DFT results

crystal; space group; case; method; remark; result
K2AgLuCl6; Fm-3m, no. 225; at 4 GPa; PBE; -; calculated smallest direct gap 4.096 eV
Sn7C; P3m1, no. 156; -; r²SCAN; -; volume 30 Å³/atom
ScGaAl2O6; R3, no. 146; -; PBE; -; electron effective mass 0.43 m_e
PdAu4Cu3Sn4; C2/m; -; PBE; -; formation energy -0.2 eV/atom
HfTi2MoSi4; Pmmm, no. 47; -; PBE; -; density of states within about 0.2 eV of the Fermi level 0.606 states/eV per atom
Li3Ag3Sn2; Pmm2, no. 25; -; PBE; -; density of states within about 0.2 eV of the Fermi level 0.266 states/eV per atom
CuGaTe2; R-3m, no. 166; -; PBE; -; volume 23 Å³/atom
CdSiMoO6; P312, no. 149; -; PET-MAD-S 1.6 (machine-learned potential); without LO-TO splitting; highest zone-center phonon 799 cm-1